crystal & symmetry & case & functional & net spin moment [μB/atom] \\
\hline
Ru7Si2O12 & C2/c & on the lattice of Fe7Si2O12 & PBEsol+SOC & 0.2 \\